| Crystal | System | Functional | Remark | Result |
|---|---|---|---|---|
| amorphous In-Zn-O with In:Zn = 1:5 | O atom (bonded to 4 Zn; 3.27 Å from the defect) at an O vacancy (charge 0; the missing O was bonded to 4 Zn; nearest metals Zn at 1.7 Å, Zn at 1.9 Å, Zn at 2.1 Å, Zn at 2.8 Å and Zn at 2.9 Å) | HSE06 on r2SCAN geometries | such values missed their lab check; a learned potential made the glass; it may ionize in a larger cell | quadrupole coupling C_Q of ¹⁷O 1.84 MHz |
| amorphous InGaZnO4 | O atom (bonded to 2 In, 1 Ga and 1 Zn; 2.92 Å from the defect) at an O vacancy holding one H (charge -1; as H on metal; the missing O was bonded to 1 In, 1 Ga and 1 Zn; nearest metals Zn at 2.0 Å, In at 2.1 Å, Ga at 2.2 Å, Ga at 2.6 Å and Ga at 2.9 Å) | LAK on r2SCAN geometries | such values missed their lab check; a learned potential made the glass; it may ionize in a larger cell; metals trap two of the electrons, and in HSE06 such forms are almost never as stable as charge +1 | quadrupole coupling C_Q of ¹⁷O -1.55 MHz |
| amorphous In-Ga-Zn oxide (In:Ga:Zn = 2:1:1) | O atom (bonded to 2 In and 1 Zn; 3.52 Å from the defect) at an O vacancy (charge 0; the missing O was bonded to 3 In and 1 Zn; nearest metals In at 1.8 Å, In at 2.0 Å, Zn at 2.1 Å, In at 2.6 Å and Ga at 3.3 Å) | LAK on r2SCAN geometries | such values missed their lab check; a learned potential made the glass | quadrupole coupling C_Q of ¹⁷O 4.22 MHz |
| In-Ga-Zn oxide (amorphous, 1:3:6 metal atomic ratio) | O atom (bonded to 2 Ga and 2 Zn at 1.90 to 2.20 Å), defect-free, melt-quenched sample 2 | LAK on r2SCAN geometries | such values missed their lab check; a learned potential made the glass | quadrupole coupling C_Q of ¹⁷O 3.04 MHz |
| amorphous In-Zn-O with In:Zn = 1:2 | O atom (bonded to 4 In; 3.50 Å from the defect) at interstitial H (charge -1; as a hydroxyl; nearest metals Zn at 2.4 Å, In at 2.4 Å, In at 2.8 Å, Zn at 3.0 Å and In at 3.0 Å) | LAK on r2SCAN geometries | such values missed their lab check; a learned potential made the glass; it may ionize in a larger cell; metals trap two of the electrons, and in HSE06 such forms are almost never as stable as charge +1 | quadrupole coupling C_Q of ¹⁷O -2.15 MHz |
| amorphous Ga-Zn-O with Ga:Zn = 1:1 | O atom (bonded to 2 Ga and 1 Zn; 3.29 Å from the defect) at interstitial H (charge -1; as H on metal; nearest metals Zn at 1.7 Å, Zn at 1.9 Å, Zn at 2.3 Å, Zn at 2.8 Å and Zn at 3.0 Å) | LAK on r2SCAN geometries | such values missed their lab check; a learned potential made the glass; usually not the lowest form at this charge; includes a lasting rearrangement of the glass | quadrupole coupling C_Q of ¹⁷O 3.97 MHz |
| amorphous In-Ga-Zn oxide (In:Ga:Zn = 1:2:1) | O atom (bonded to 1 In, 1 Ga and 1 Zn at 1.79 to 2.15 Å), defect-free, quenched sample 4 | LAK on r2SCAN geometries | such values missed their lab check; a learned potential made the glass | quadrupole coupling C_Q of ¹⁷O 5.11 MHz |
| amorphous Ga-Zn-O with Ga:Zn = 1:2 | O atom (bonded to 1 Ga and 3 Zn; 3.18 Å from the defect) at interstitial H (charge -1; as a hydroxyl; nearest metals Ga at 2.3 Å, Zn at 2.4 Å, Ga at 2.7 Å, Ga at 2.8 Å and Zn at 2.9 Å) | DFT (r2SCAN) | such values missed their lab check; a learned potential made the glass; metals trap two of the electrons, and in HSE06 such forms are almost never as stable as charge +1; the sign means little, as η is near 1 | quadrupole coupling C_Q of ¹⁷O 2.94 MHz; field-gradient asymmetry η 0.92 |
| amorphous In-Ga-Zn oxide (In:Ga:Zn = 3:1:2) | O atom (bonded to 2 In, 1 Ga and 1 Zn at 1.92 to 2.31 Å), defect-free, quenched sample 4 | HSE06 on r2SCAN geometries | such values missed their lab check; a learned potential made the glass; the sign means little, as η is near 1 | quadrupole coupling C_Q of ¹⁷O 2.70 MHz |
| In-Ga-Zn oxide (amorphous, 4:1:1 metal atomic ratio) | O atom (bonded to 2 In and 2 Zn; to 2 In and 1 Zn without the defect; 3.65 Å from the defect) at an O vacancy holding one H (charge -1; as H on metal; the missing O was bonded to 4 In; nearest metals Ga at 1.7 Å, In at 1.7 Å, In at 1.8 Å, In at 3.2 Å and Zn at 3.6 Å) | LAK on r2SCAN geometries | such values missed their lab check; a learned potential made the glass; it may ionize in a larger cell; metals trap two of the electrons, and in HSE06 such forms are almost never as stable as charge +1 | quadrupole coupling C_Q of ¹⁷O 3.98 MHz |
| amorphous Ga-Zn-O with Ga:Zn = 2:1 | O atom (bonded to 2 Ga and 1 Zn; 3.36 Å from the defect) at an O vacancy (charge +2; the missing O was bonded to 3 Ga; nearest metals Ga at 2.4 Å, Ga at 2.5 Å, Ga at 2.6 Å, Ga at 2.8 Å and Zn at 3.0 Å) | HSE06 on r2SCAN geometries | such values missed their lab check; a learned potential made the glass; includes a lasting rearrangement of the glass | quadrupole coupling C_Q of ¹⁷O 5.17 MHz |
| In-Ga-Zn oxide (amorphous, 4:2:3 metal atomic ratio) | O atom (bonded to 3 Ga at 1.84 to 1.94 Å), defect-free, melt-quenched sample 4 | LAK on r2SCAN geometries | such values missed their lab check; a learned potential made the glass | quadrupole coupling C_Q of ¹⁷O 4.12 MHz |
| amorphous In-Ga-O with In:Ga = 1:2 | O atom (bonded to 2 In and 1 Ga; 2.78 Å from the defect) at an O vacancy holding two H (charge 0; as two H on metals; the missing O was bonded to 4 Ga; nearest metals Ga at 1.6 Å, Ga at 2.1 Å, Ga at 2.3 Å, Ga at 2.3 Å and Ga at 3.2 Å) | HSE06 on r2SCAN geometries | such values missed their lab check; a learned potential made the glass | quadrupole coupling C_Q of ¹⁷O 6.16 MHz |
| amorphous In-Ga oxide (In:Ga = 3:1) | O atom (bonded to 3 In and 1 Ga at 1.98 to 2.25 Å), defect-free, quenched sample 3 | LAK on r2SCAN geometries | such values missed their lab check; a learned potential made the glass | quadrupole coupling C_Q of ¹⁷O -2.32 MHz |
| In-Ga-Zn oxide (amorphous, 5:1:6 metal atomic ratio) | O atom (bonded to 2 In and 1 Zn; to 2 In and 2 Zn without the defect; 3.82 Å from the defect) at interstitial H (charge +1; as a hydroxyl; nearest metals In at 2.5 Å, In at 2.7 Å, In at 2.7 Å, Zn at 2.8 Å and Zn at 3.0 Å) | DFT (r2SCAN) | such values missed their lab check; a learned potential made the glass | quadrupole coupling C_Q of ¹⁷O 2.70 MHz; field-gradient asymmetry η 0.45 |
| amorphous In-Zn-O with In:Zn = 1:3 | O atom (neighbours Zn at 1.99 Å (which has 4 O), Zn at 1.99 Å (4 O), Zn at 2.08 Å (4 O), In at 2.08 Å (4 O); 2.57 Å from the defect) at interstitial H (charge -1; as H on metal; nearest metals Zn at 1.7 Å, Zn at 1.7 Å, Zn at 2.6 Å, In at 3.0 Å and Zn at 3.1 Å) | HSE06 on r2SCAN geometries | such values missed their lab check; a learned potential made the glass; usually not the lowest form at this charge; includes a lasting rearrangement of the glass | quadrupole coupling C_Q of ¹⁷O -1.99 MHz; field-gradient asymmetry η 0.26 |